HSE06 on r²SCAN geometries predicts that an In atom (bonded to 5 O; to 6 O without the defect; 2.59 Å from the defect) at an O vacancy holding two H (charge +2; as one H on metal and a hydroxyl; the missing O was bonded to 4 In; nearest metals In at 2.1 Å, In at 2.2 Å, In at 2.7 Å, In at 3.1 Å and In at 3.5 Å) in amorphous In-Zn-O with In:Zn = 2:1 (remark: such values missed their lab check, which had only other elements; a learned potential made the glass; the sign means little, as η is near 1) has a ¹¹⁵In NQCC (C_Q) of -168 MHz.

HSE06 ΔSCF gives an Al atom (bonded to 1 F at 1.69 Å, 2 O at 1.74 to 1.81 Å and 1 N at 1.82 Å; bonded to the added F; 0.7 Å into the amorphous Al2O3 from the interface at the N face (000-1) of Al0.25Ga0.75N) at an O vacancy with added 2 F (charge 0; 1.2 Å into the amorphous Al2O3 from the interface at the N face (000-1) of Al0.25Ga0.75N) in a stack of Al2O3 on Al0.25Ga0.75N(0001) (remark: atoms' shifts narrowly missed their lab check; one small model of the interface; the glass has partly ordered; the frozen core made Al's shifts 12% off in test molecules) an Al 2p binding energy shift with respect to the same atom without the defect of 0.40 eV.

ωB97M-V/C-PCM//B3LYP-D4 gives the SiF3-N(SiH3)2 + 2 HF reaction in water (Si–N cleavage, silicon nitride cluster model) (3 additional explicit water molecules, 1 M preassociated etchant, associative pathway) (remark: this method missed its lab check; ωB97M-V's Si-N barriers are far below those from measured etch rates) a ΔG‡(25 °C, largest rise from reactants or any earlier minimum) of 51.4 kJ/mol and a log10 of the reaction rate per bond in 1/s from the Eyring equation at 25 °C with the preassociated etchant complex at 1 M of 3.8.

TASK on r²SCAN geometries gives Si3Ge (P-4m2) with a substitutional Te concentration of 7.5×10²⁰/cm³ (6.25% of Ge lattice sites) (ordered alloy phase, periodic dopants in the neutral charge state, undoped r2SCAN lattice vectors, spin-orbit effects omitted) (remark: not checked against measurements) an EV(doped) − EV(undoped) with the host cores aligned of -0.094 eV, a band-unfolding weight of the VBM state of 98 %, a tellurium character of the valence band edge of 2.6 %, a host-core-aligned shift of the conduction band minimum (CBM) with doping of -0.389 eV, a spectral weight PKm(k) of the conduction band edge state of 82 % and a Te-projected weight of the conduction-band edge of 8.0 %.